With DFT (PBEsol), we obtain for MgGeNBi [#156] a DOS near EF (about ±0.2 eV) of 0.225 states/eV per atom, a Fermi velocity averaged over the Fermi surface of 5.035 10⁵ m/s, an elastic stiffness c11 of 64.15 GPa, an elastic stiffness c12 of 14.05 GPa, an elastic stiffness c13 of 35.44 GPa and an elastic stiffness c33 of 65.30 GPa.
Calculations on VSnS2Se2 [P3m1] with rev-vdW-DF2 yield a DOS near EF (about ±0.2 eV) of 0.412 states/eV per atom, a spin polarization near the Fermi level of 77.60 % and a largest local spin magnetic moment μ_spin of 1.175 μ_B.
Calculations on a 2D sheet of Cr3S4 with WC yield a DOS near EF (about ±0.2 eV) of 0.576 states/eV per atom, a spin polarization near the Fermi level of 53.26 % and a largest local spin magnetic moment μ_spin of 2.964 μ_B.
With DFT (PBEsol), we obtain for Cu [Fm-3m] (+0.8% uniaxial strain along [110]) a DOS near EF (about ±0.2 eV) of 0.299 states/eV per atom, a Fermi velocity averaged over the Fermi surface of 10.86 10⁵ m/s, a strain-induced change in total energy of 0.364 meV/atom and a σ (uniaxial, tension positive) of 1.231 GPa.
Calculations on HfTiN2 [#12] (+2.4% biaxial strain in (001), no Poisson relaxation) with r2SCAN+rVV10 yield a DOS near EF (about ±0.2 eV) of 0.422 states/eV per atom.
Calculations on Li2AuAgCd4 [#160] with DFT-LDA yield a DOS near EF (about ±0.2 eV) of 0.293 states/eV per atom.
With DFT (PBEsol), we obtain for FeCoB2 [#11] ((010) in-plane biaxial strain of -1.2%) (remark: doubtful: the average over energy may be far from the value at the Fermi level itself, and can even change the other way) a DOS near EF (about ±0.2 eV) of 0.489 states/eV per atom.
With WC, we obtain for LiMgAgSn [#216] a DOS near EF (about ±0.2 eV) of 0.191 states/eV per atom and a Fermi velocity averaged over the Fermi surface of 8.954 10⁵ m/s.
Calculations on W2CoGa [#225] (keeping the Fe2CoGa lattice) with DFT (PBE) (remark: doubtful) yield a DOS near EF (about ±0.2 eV) of 0.725 states/eV per atom, a Fermi velocity averaged over the Fermi surface of 4.074 10⁵ m/s and a largest local spin magnetic moment μ_spin of 0.903 μ_B.
With rev-vdW-DF2, we obtain for rock salt HfN [#225] a DOS near EF (about ±0.2 eV) of 0.308 states/eV per atom, a Fermi velocity averaged over the Fermi surface of 10.76 10⁵ m/s, a G_VRH of 161.7 GPa, a modulus of elasticity (Hill average) of 407.4 GPa, an elastic stiffness c11 of 627.7 GPa and an elastic stiffness c12 of 110.2 GPa. In the lab, it shows a shear modulus of 174 GPa (rock salt), a Young's modulus of 420 GPa (ceramic, 298 K, stoichiometric, porosity unknown), a C11 of 679 GPa (rock salt) and a C12 of 119 GPa (rock salt).
With DFT-LDA, we obtain for Mg5Pb [#155] (remark: doubtful) a DOS near EF (about ±0.2 eV) of 0.473 states/eV per atom.
Calculations on PtNiGeSi [#6] with r2SCAN meta-GGA yield a DOS near EF (about ±0.2 eV) of 0.240 states/eV per atom.
With r2SCAN meta-GGA, we obtain for CrRuCl6 [#146] a DOS near EF (about ±0.2 eV) of 0.791 states/eV per atom, a spin polarization near the Fermi level of 100 % and a largest local spin magnetic moment μ_spin of 2.801 μ_B.
With DFT (PBEsol), we obtain for MoPtNiAl3 [#38] (ε_[100] = -1.2%, uniaxial) a DOS near EF (about ±0.2 eV) of 0.713 states/eV per atom, a strain-induced change in total energy of 0.574 meV/atom and a σ (uniaxial, tension positive) of -0.691 GPa.
With DFT (PBEsol), we obtain for CaMn2As2 [#164] ((0001) in-plane biaxial strain of -2%) (remark: doubtful) a DOS near EF (about ±0.2 eV) of 0.382 states/eV per atom.
With optB88-vdW, we obtain for Ni2GeSi [#31] ((010) in-plane biaxial strain of +2%) a DOS near EF (about ±0.2 eV) of 0.334 states/eV per atom.